Computed values

We ran r²SCAN on near-interfacial nitrogen vacancy in the Al2O3/GaN(0001) system (0.9 Å into the GaN from interface 2, the N face, (000-1), of GaN against Al2O3, at a site bonded to 1 Al + 3 Ga) (remark: one site in one model; shallow levels aren't counted) and found that its stable defect charge at E_F − E_V = 0, with E_V that of GaN is 3 e and its favored charge state under n-type-limit conditions, E_F = E_C of GaN is 1 e.
We ran HISS on interstitial H near the interface of SiO2 on the polar faces of GaN (2.2 Å into the GaN from interface 2, the N face, (000-1), of GaN against SiO2, bonded to 1 N at charge +1, bonded to 3 Ga at charge -1) (remark: one site in one model; shallow levels aren't counted) and found that its stable defect charge at E_F − E_V = 0, with E_V that of GaN is 1 e and its favored charge state under n-type-limit conditions, E_F = E_C of GaN is -1 e.